Calculated properties

Cl8 Ge2 In1 Na1 (space group P-1) by r²SCAN+rVV10 -> formation energy -1.29 eV per atom